Simulation summary

Task: estimate the r²SCAN result for the Mössbauer signal from 193Ir nuclei in cubic intermetallic La4Ir3 [I-43d].
Answer: electric quadrupole splitting at the iridium nucleus -3.64 mm/s, electric field gradient (EFG) Vzz at iridium nuclei -23.6 ×10²¹ V/m² and EFG asymmetry parameter η at the Ir site 0.00

Q: What does r²SCAN give for tetragonal intermetallic Os2Al3 [I4/mmm]?
A: The electric field gradient (EFG) Vzz at osmium nuclei is -8.18 ×10²¹ V/m², the EFG asymmetry parameter η at the Os site is 0.00, the absolute value of eQV_zz/h at the osmium nucleus is 170 MHz and the highest pure quadrupole resonance frequency of osmium is 85.0 MHz.

Task: estimate the DD-RSH-CAM result for antisite vanadium on the bismuth sublattice in tetragonal zircon BiVO4 (remark: further charges may be stable).
Answer: (2+/1+) charge transition level above the VBM 0.71 eV

Task: estimate the HSE06 + spin-orbit coupling result for orthorhombic Sr2MgP2 (strontium magnesium phosphide) [Cmc21].
Answer: conductivity-to-relaxation-time ratio (undoped, a direction, 900 K) 5.4e-05 ×10¹⁸ per Ω m s, intrinsic b-axis conductivity per unit relaxation time (σb/τ) at T = 900 K 1.4e-05 ×10¹⁸ per Ω m s and intrinsic electrical conductivity in the c direction divided by the relaxation time at 900 K 1.8e-05 ×10¹⁸ per Ω m s

Q: What does r2SCAN+rVV10 give for IrTe2/single-layer GaTe?
A: The unrelaxed separation energy per unit area is 0.301 J/m².

Task: estimate the r2SCAN+U result for rhombohedral SrEuAsBr [R3m].
Answer: Curie-Weiss temperature θCW -2.2 K

Q: What does GW (G0W0@r2SCAN) give for orthorhombic TlCu2TaS4 (thallium copper tantalum sulfide) [Ama2]?
A: The computed VBM–CBM gap is 2.97 eV.

Task: estimate the r2SCAN+rVV10 result for C15H13N5O [P-1].
Answer: average H Bader charge 0.11 e

Task: estimate the HSE06 result for antimony substituting for tellurium (SbTe) in monoclinic Sn2TeSe6 [C2/m].
Answer: (1+/0) charge transition level above the VBM 0.16 eV, (1+/0) charge transition level below the CBM 0.43 eV, (0/1-) charge transition level above the VBM 0.31 eV and (0/1-) charge transition level below the CBM 0.28 eV

Q: What does r2SCAN + spin-orbit coupling give for orthorhombic SnO (tin oxide) [Pca21]?
A: The Seebeck coefficient Sb of the undoped material at 900 K is -29 μV/K.

Task: estimate the r²SCAN result for Pd5AuAs2 [Immm].
Answer: electric field gradient (EFG) Vzz at gold nuclei 9.85 ×10²¹ V/m², EFG asymmetry parameter η at the Au site 0.63, absolute value of eQV_zz/h at the gold nucleus 130 MHz and highest pure quadrupole resonance frequency of gold 69.3 MHz

Q: What does HSE06 + spin-orbit coupling give for holes in Cs2PbO3 [Cmcm]?
A: The thermoelectric power (TEP) at 300 K with doping of 1e+21 per cubic centimetre is 82 μV/K.

Task: estimate the GW (G0W0@HSE06) result for trigonal LiYbAlF6 (lithium ytterbium aluminum fluoride) [P-31c].
Answer: computed lowest direct bandgap 6.44 eV

Q: What does r²SCAN give for hexagonal intermetallic Mg3Ru2Ga3 [P-62m]?
A: The Ranganathan–Ostoja-Starzewski anisotropy index is 3.3.

Task: estimate the r2SCAN+rVV10 result for orthorhombic CdSnAsP [I212121].
Answer: root-mean-square displacement of Cd along one axis at 298 K 0.127 angstrom, root-mean-square displacement of Sn along one axis at 298 K 0.101 angstrom, root-mean-square displacement of As along one axis at 298 K 0.105 angstrom and root-mean-square displacement of P along one axis at 298 K 0.104 angstrom

Task: estimate the r2SCAN+rVV10 with dielectric-dependent hybrid r2SCAN band edges result for a F-43m SiGe(110)/F-43m ZnS(110) heterostructure (remark: not checked against measurements).
Answer: Ec(SiGe) - Ec(ZnS) -0.50 eV